Pt3Li2P [R-3m] by r2SCAN → calculated band gap 0.00 eV
SnIn4Se2S6 [Cm] by HSE06 → calculated least direct gap 0.84 eV
Li3B13N14 [Pm] by r2SCAN+rVV10 → volume 8.7 Å³/atom
Mo8Be2Li5Si12B2N32 [C2/m] by r2SCAN+rVV10 → magnetic moment 0.00 μB/atom
ScHo6Se8 [Fm-3m] by r2SCAN (remark: 4f moments left out) → magnetic moment 0.00 μB/atom
TmPtAs [P-6m2] by revTPSS → density 12.73 g/cm³, states at Fermi level 0.38 per eV per atom
Y10O21 [P-1] by r2SCAN+rVV10 → volume 12.6 Å³/atom
GaSi2O8As [P32] by r2SCAN+rVV10 → hole self-trapping energy 1.01 eV, depth of the self-trapped hole's level 2.40 eV
Ru15Sr8As16 [P-4m2] by r2SCAN → calculated band gap 0.00 eV
ReAuN2 [P63/mmc] by PBEsol → density 14.78 g/cm³, energy above competing phases -22 meV/atom, states at Fermi level 0.18 per eV per atom
Ge3Si [P-4m2] by r2SCAN+rVV10 → density 4.67 g/cm³, energy above competing phases 8 meV/atom, cohesive energy 4.24 eV/atom
CsRbGdLuO4 [P2/m] by r2SCAN+rVV10 → density 7.32 g/cm³, energy above competing phases 19 meV/atom, cohesive energy 5.67 eV/atom